First-principles data

We ran r2SCAN-L on intermetallic SrCa$_3$Zn$_2$ (P4/mmm) and found that its near-Fermi-level density of states (DOS, window half-width ≈ 0.2 eV) is 0.840 states/eV per atom. We ran HSE06 on Zr$_6$NO (P-31c) and found that its near-Fermi-level density of states (DOS, window half-width ≈ 0.4 eV) is 0.440 states/eV per atom. We ran r2SCAN+rVV10 on a Sc atom occupying a Ba lattice site in RuLaBa₂O₆ (R3̄, no. 148) (1 in 6) (remark: not the ground state) and found that its calculated width of the largest electronic gap close to E$_F$ is 1.325 eV and its calculated ε(lowest unoccupied) − ε(highest occupied) is 0.000 eV. We ran r2SCAN+D3(BJ)-ATM on a neutral O vacancy (site 4 of 4) in monazite-type lanthanum arsenate (P2$_1$/c) (24 atoms per supercell, pure elements as reference) (remark: doubtful: it includes the strain energy of another functional's geometry) and found that its formation energy E$_f$ is 2.65 eV. When Cr substituting for Al in B20 PtAl (P213) (1 in 16) is calculated with HLE17, the near-Fermi-level density of states (DOS, window half-width ≈ 0.4 eV) is 0.299 states/eV per atom, the spin polarization ratio near the Fermi energy is 11.42 %, the total magnetic moment per cell is 3.58 μ_B and the largest atomic spin magnetic moment is 3.927 μ_B. When the (11-20) surface of AuSn2Sb (R-3m) (4.2 Å film) is calculated with LDA, the vacuum work function is 4.61 eV. We ran r2SCAN on a neutral Zr vacancy in ZrMoSi$_4$C$_6$ (Pmm2) (periodic cell with 48 atoms) and found that its near-Fermi-level density of states (DOS, window half-width ≈ 0.4 eV) is 0.183 states/eV per atom. When In replacing Pb in Ba$_4$ScPb$_3$O$_{12}$ (barium scandium lead oxide) (Im-3m) (substituted fraction x = 1/6) is calculated with PBEsol, the near-Fermi-level density of states (DOS, window half-width ≈ 0.4 eV) is 0.693 states/eV per atom. When Zr$_2$NbSb (zirconium niobium antimonide) (P4/mmm) is calculated with r2SCAN, the bulk modulus B$_0$ is 125 GPa. We ran HSE06 on L12 TiPd$_3$ and found that its near-Fermi-level density of states (DOS, window half-width ≈ 0.4 eV) is 0.540 states/eV per atom. We ran HSE06 on the (010) facet of monoclinic Ba$_2$BiSbO$_6$ (6.0 Å thick film) and found that its E$_{surf}$ is 0.66 J/m2. We ran r2SCAN on the (100) facet of platinum monoboride (I4/mmm) (3.8 Å thick film) and found that its vacuum work function is 5.11 eV. We ran r2SCAN on neutral antisite Ru on the Mg sublattice in intermetallic MgZrRuRh (P4mm) (periodic cell with 32 atoms) and found that its near-Fermi-level density of states (DOS, window half-width ≈ 0.4 eV) is 0.481 states/eV per atom. We ran HSE06 on the (100) facet of intermetallic Y$_2$HfGa$_2$ (P4/mbm) (10.9 Å thick film) and found that its near-Fermi-level density of states (DOS, window half-width ≈ 0.2 eV) is 0.729 states/eV per atom. When the (100) surface of SrPdZnSn2 (P4/nmm) (9.1 Å film) is calculated with OFR2 (remark: doubtful), the near-Fermi-level density of states (DOS, window half-width ≈ 0.2 eV) is 0.560 states/eV per atom. We ran r2SCAN on Al substituting for Zn (8-fold site) in CaCu2Zn9 (P6/mmm) (1 in 27) and found that its near-Fermi-level density of states (DOS, window half-width ≈ 0.4 eV) is 0.228 states/eV per atom.